DFT results

We ran PBE0-D3(BJ)//ωB97X-D3(BJ) on the gas-phase dissociative ionization e⁻ + CuCp2 → CuCp⁺ + Cp + 2 e⁻ (remark: not checked against measurements) and found that its 0 K thermochemical threshold energy is 9.52 eV.
When a V_O–2F complex near the a-SiO2/a-InGaZnO4 interface in model 2 (6.6 angstroms inside the InGaZnO4 (amorphous) from interface 1) is calculated with DFT (r2SCAN) (remark: one site in one model; not checked against measurements), the energy gained by binding 2 separate interstitial F atoms from 7.0 Å into a-InGaZnO4 (positive if bound), E_F at the bottom of the a-InGaZnO4 conduction band is 3.40 eV.
When the gas-phase oxidative addition CoCp(CO) + H2 → CoH2Cp(CO) is calculated with ωB97X-D3(BJ), the internuclear distance R(H–H) of the broken bond in the product structure is 1.75 angstrom, the Mayer index of the scissile H–H bond after cleavage, in the product is 0.04, the length of the new cobalt–hydrogen bond in the reaction product is 1.44 angstrom, the Co-H Mayer BO (bond formed, product) is 0.79 and the q(Co) (Hirshfeld, product) is 0.00 e.
We ran r2SCAN+rVV10 on tBuNH2 adsorbed on amorphous Al2O3 with 7.2 OH per nm² (coverage 0.90 per nm², intact) (remark: one small patch, and a learned potential made the glass; the surface is metastable, as it has a lower form) and found that its substrate deformation energy E_def,sub is 0.57 eV, its deformation energy of the adsorbate is 0.05 eV, its interaction energy of adsorbate and substrate frozen in their adsorbed geometries is -2.09 eV and its E_ads,nl (nonlocal dispersion part of the adsorption energy) is -0.36 eV.
When Cu in place of one Ni atom in the top plane of the ferromagnetic Ni(111) surface is calculated with rev-vdW-DF2 (remark: this method missed its lab check on pure metals), the Cu_Ni defect formation energy (μ_Cu from solid Cu, μ_Ni from ferromagnetic bulk Ni) is -0.09 eV and the solute segregation energy (zero at the corresponding site 4.0 Å deep, negative where this site is more stable) is -0.28 eV.
When the reaction IrO(cod)* → Ir(cod)* + O* on Ir(211) (cod: 1,5-cyclooctadiene) is calculated with r2SCAN+rVV10//rev-vdW-DF2 (remark: this method puts whole depositions too far uphill), the reaction energy E_rxn, non-interacting separate adsorbates is -0.64 eV.
We ran r2SCAN + Boltzmann transport with a constant mean free path on LuNiAl4 in Cmcm (r2SCAN structure, axes a < c < b) (remark: this method missed its lab check; so anisotropic that a polycrystal's value can lie far from the mean) and found that its ordinary R_H at 295 K (H ∥ a, low-field limit, negative if electron-like) is 3.01 ×10⁻¹⁰ m³/C, its weak-field ordinary Hall coefficient at 295 K with the magnetic field along the b axis is 1.81 ×10⁻¹⁰ m³/C, its ordinary weak-field Hall coefficient at 295 K with the field along the c axis (negative for electron-like carriers) is 1.71 ×10⁻¹⁰ m³/C and its ordinary R_H at 295 K (low-field limit, directional average, negative if electron-like) is 2.17 ×10⁻¹⁰ m³/C.
We ran rev-vdW-DF2 on the reaction BH2OH* → BH2* + OH* on Mo(111) (remark: this method missed its lab check) and found that its forward activation barrier from the adsorbed reactant is 0.34 eV and its transition-state energy relative to the gas-phase reactant is -1.57 eV.
When the point defect H_i in MoP (molybdenum phosphide) in P-6m2 (lowest-energy site, H coordinated by 3 Mo) is calculated with DFT (r2SCAN) (remark: rough, from a coarse k-mesh), the V_rel is 2.4 Å^3.
We ran scalar-relativistic r2SCAN on a two-atom system of uncharged Cl and Ge in free space (unrestricted formalism, lowest electronic state obtained) and found that its net number of unpaired spins at a separation of 1.8 Å is 1 and its net number of unpaired spins at a separation of 2 Å is 1.
We ran RPBE//r2SCAN+rVV10 on the reaction 1/2 I2(g) → I(surface) on I-covered Ag(111) at a coverage of 1.2 I atoms/nm², starting from the clean surface (lateral cell area of 0.86 nm²) (remark: r2SCAN+rVV10 missed its lab check) and found that its average ΔE of reaction over the coverage range from zero to the present coverage is -0.92 eV.
We ran r2SCAN + T-matrix and Boltzmann transport on the point defect Pt_In in bixbyite indium oxide in Ia-3 (In position of site symmetry S6, defect charge +1, defect density 1E20/cm³, electron-phonon scattering not included) (remark: this method missed its lab check on dopants that give free carriers; the defect's scattering is probably a little low) and found that its average phonon-defect scattering rate at 0.5 THz is 0.025 ns⁻¹, its average phonon-defect scattering rate at 1 THz is 0.36 ns⁻¹, its average phonon-defect scattering rate at 1.5 THz is 1.7 ns⁻¹, its average phonon-defect scattering rate at 2 THz is 5.2 ns⁻¹, its average phonon-defect scattering rate at 3 THz is 18 ns⁻¹ and its average phonon-defect scattering rate at 4 THz is 28 ns⁻¹.
We ran DFT (r2SCAN) on a Zn atom (bonded to 5 O; 2.29 Å from the defect) at interstitial H (charge -1; as a hydroxyl; nearest metals Zn at 2.3 Å, Zn at 2.3 Å, Zn at 2.5 Å, In at 2.6 Å and Ga at 2.7 Å) in amorphous phase of In-Ga-Zn-O with 5:1:6 cation stoichiometry (remark: such values missed their lab check; a learned potential made the glass; it may ionize in a larger cell; metals trap two of the electrons, and in HSE06 such forms are almost never as stable as charge +1; includes a lasting rearrangement of the glass) and found that its ⁶⁷Zn quadrupolar coupling constant C_Q is -11.0 MHz and its quadrupolar asymmetry is 0.42.
When the reaction O-H* + HfCp(NMe2)3 → O-Hf(C5H5)(NMe2)2* + HNMe2 (HfCp(NMe2)3 = (cyclopentadienyl)tris(dimethylamido)hafnium) at a full inhibitor layer of trichloro(propyl)silane (bound by Si(nPr)Cl3 + H* → SiC3H7Cl2* + HCl; 2.5 per nm²) on a-HfO2 with an OH site density of 6.7 sites/nm² (lateral cell area: 1.19 nm²) is calculated with r2SCAN+rVV10 (remark: not checked against measurements; a spectator ligand has slipped on or left its metal; one patch of a glass that a learned potential made), the energy change of reaction from isolated reactants to adsorbed products is 1.26 eV.
When the (112) surface of CoSi2 (fluorite structure, unreconstructed, terrace ending in a whole Si-Co-Si layer, vicinal to (111), lowest-energy edge termination in PBEsol at midway chemical potentials, whose least coordinated atom is Si with 5 neighbours, with 1 more Si atom per period than the crystal and its terraces would have) is calculated with LDA on rescaled PBEsol geometries (remark: not checked against measurements), the γ_surf (chemical potentials midway between the pure elements' limits) is 2.12 J m-2.
When a surface Si atom (bonded to 4 Ti and Si, and to Ga of the adsorbate; level with the adsorbate-free surface's top heavy atom) beside intact adsorbed GaEt3 on pristine C54 TiSi2(001) (surface coverage 0.64 nm⁻²) is calculated with r2SCAN on r2SCAN+rVV10 geometries (remark: the thin slab distorts; the surface is metastable, as it has a lower form; at best metastable, as a reacted form is lower), the Bader atomic charge q(Si) in the electronic ground state is -0.62 e and the final-state Bader charge of Si, including the core-hole charge is -1.10 e.
When Cu5 adsorbed on single-layer 1T-PtSe2 (before reaction with the surface) is calculated with rev-vdW-DF2 (remark: the same calculation in r2SCAN+rVV10 missed its lab check; the flat form isn't level), the energy of the heaped or upright form less the flat-lying form is 0.04 eV.
We ran r2SCAN+rVV10 on rescaled r2SCAN geometries on H trapped at a vacancy of Ir in IrAl in Pm-3m (1 Ir and 4 Al around the H atom, energy to form the vacancy counted, H2 gas as the H source, removed Ir placed in a pure Ir reservoir) (remark: not checked against measurements; the real crystal is probably full of vacancies, unlike this ideal one) and found that its energy of solution ΔE_sol (ZPE not included) is 1.43 eV and its ZPE-corrected solution energy (ZPE from r2SCAN) is 1.51 eV.
We ran ωB97X-D3(BJ) on gaseous TiCpH⁻ (quartet, anion of: (cyclopentadienyl)hydridotitanium) (remark: a ground state's spin is unsure; more diffuse functions might bind the anion more) and found that its r(Ti-C) (center to ligand) is 2.361 angstrom, its r(Ti-H) (center to ligand) is 1.921 angstrom and its Cp–Ti–H bond angle is 180 deg.
We ran HSE06 ΔSCF on r2SCAN+rVV10 geometries on a surface Ga atom (bonded to 3 N, and to N of the adsorbate; 1.8 Å below the adsorbate-free surface's top heavy atom) beside the adsorbed product of the step NH2* + aniline → NHPh* + NH3 on GaN(10-10), with one NH2 on each top Ga and one H on each top N (coverage 1.01 per nm²) (remark: its lab check passed, but had no case like this; the product may have lower forms) and found that its Ga 2p3/2 binding energy shift relative to the substrate peak is 0.11 eV.
When BaRh2B2 in I4/mmm (structure optimized with r2SCAN) is calculated with LAK + Boltzmann transport with a constant relaxation time (remark: the same calculation in r2SCAN missed its lab check on Hall coefficients for a constant mean free path; the mean Hall coefficient's sign depends on the scattering that is assumed), the ordinary R_H at 295 K (H ∥ a, low-field limit, negative if electron-like) is -9.45 ×10⁻¹⁰ m³/C, the ordinary weak-field Hall coefficient at 295 K with the field along the c axis (negative for electron-like carriers) is 14.2 ×10⁻¹⁰ m³/C and the ordinary R_H at 295 K (low-field limit, directional average, negative if electron-like) is -1.56 ×10⁻¹⁰ m³/C.
When the intermediate in the aqueous cleavage of the Si-C bond of SiF3-CH(SiH3)2 (a cluster model of SiC or SiCO) by water (3 further explicit waters, in pure water, associative path; at this point: adduct) is calculated with B3LYP-D4/C-PCM, the Si–C distance to the leaving group is 1.912 angstrom.
We ran a collision-limit estimate on r2SCAN-D4//PBE0-D3(BJ) on the gas-phase reaction SEt → S + Et (remark: not checked against measurements) and found that its upper-bound log10 k(p→∞) at 200 °C, with k in s⁻¹ is -15.1, its upper-bound log10 k(p→∞) at 300 °C, with k in s⁻¹ is -9.5 and its upper-bound log10 k(p→∞) at 400 °C, with k in s⁻¹ is -5.5.
When an adlayer of SiH on Si-terminated hexagonal MoSi2(10-11) (1.07 nm² cell) is calculated with RPBE//rev-vdW-DF2 (remark: not checked against measurements), the average formation energy per adsorbate with respect to SiH4 and H2 gases, 13.1 adsorbates/nm² is 0.19 eV and the average formation energy per adsorbate with respect to SiH4 and H2 gases, 14.1 adsorbates/nm² is 0.29 eV.